Calculated properties

| Crystal | Space group | Case | Method | Remark | Result |
|---|---|---|---|---|---|
| LiNbFeSn | #216 | - | optB86b-vdW | - | elastic constant C44 79.30 GPa; Poisson's ratio (Hill average) 0.283; longitudinal speed of sound in a polycrystal 5.638 km/s; transverse speed of sound in a polycrystal 3.099 km/s; elastic Debye temperature 422.4 K |
| scandium(III) selenide | #70 | (001)-plane biaxial strain: -2% | DFT-PBEsol | - | volume 22.5 Å³/atom |
| Y3Lu3Zn2N2 | #166 | - | DFT-r2SCAN | - | density 7.660 g/cm³; mean distance to the nearest neighbour 2.519 Å; lattice constant a 6.628 Å; lattice constant c 32.49 Å; mean distance from the Lu site to its 2 nearest neighbours 2.314 Å |
| C2H8IN | #12 | - | optB88-vdW | without LO-TO splitting | top optical phonon 3027 cm-1 |